{"compound": "monoclinic CdHfSiO5", "space_group": "#15", "method": "HSE06 hybrid DFT", "formation energy per atom [eV atom⁻¹]": -2.81}
{"compound": "cubic TaCuAgAl", "space_group": "#216", "method": "DFT (PBEsol)", "formation energy per atom [eV atom⁻¹]": 0.19}
{"compound": "tetragonal GaAl4N2As3", "space_group": "#119", "method": "SCAN", "remark": "doubtful: it includes the strain energy of another functional's geometry", "formation energy per atom [eV atom⁻¹]": -0.62}
{"compound": "tetragonal LaAg2Sn2", "space_group": "#139", "method": "r2SCAN meta-GGA", "formation energy per atom [eV atom⁻¹]": -0.48}
{"compound": "tetragonal Fe5Co2Ni", "space_group": "#123", "method": "DFT (PBEsol)", "formation energy per atom [eV atom⁻¹]": 0.01}
{"compound": "Mg3Y3RhAgAu", "space_group": "P-6", "method": "DFT (PBEsol)", "formation energy per atom [eV atom⁻¹]": -0.55}
{"compound": "tetragonal Ag2InBS4", "space_group": "#82", "method": "DFT (PBEsol)", "formation energy per atom [eV atom⁻¹]": -0.37}
{"compound": "Ruddlesden–Popper Sr3Ti2O7", "space_group": "I4/mmm", "method": "DFT-LDA", "remark": "doubtful: it includes the strain energy of another functional's geometry", "formation energy per atom [eV atom⁻¹]": -3.54}
{"compound": "orthorhombic Ag2CdSiSeTe3", "space_group": "#39", "system": "ordering with Cm symmetry, 42% of pairs unlike", "method": "rSCAN", "remark": "doubtful: it includes the strain energy of another functional's geometry", "formation energy per atom [eV atom⁻¹]": -0.26}
{"compound": "cubic Be4OsGe", "space_group": "#216", "method": "MACE-MPA-0 (machine-learned potential)", "formation energy per atom [eV atom⁻¹]": -0.19}
{"compound": "Fe3Sn", "space_group": "Pm-3n", "method": "DFT (PBEsol)", "formation energy per atom [eV atom⁻¹]": 0.07}
{"compound": "Ag3CuCl8", "space_group": "R-3m", "method": "N12", "formation energy per atom [eV atom⁻¹]": -0.21}
{"compound": "monoclinic NaBi2NbSe6", "space_group": "#12", "method": "DFT (PBEsol)", "formation energy per atom [eV atom⁻¹]": -0.47}
{"compound": "monoclinic AuAg", "space_group": "#11", "method": "HSE06 hybrid DFT", "formation energy per atom [eV atom⁻¹]": -0.05, "measured": "Ag0.5Au0.5 (alloy, Fm-3m): formation enthalpy -0.0412 eV/atom (solid solution)"}
{"compound": "rhombohedral ordered WS1.5Se0.5", "space_group": "#160", "method": "r2SCAN meta-GGA", "remark": "doubtful: it includes the strain energy of another functional's geometry", "formation energy per atom [eV atom⁻¹]": -0.84}
{"compound": "NiPbH6", "space_group": "R-3m", "method": "optB88-vdW", "formation energy per atom [eV atom⁻¹]": 0.12}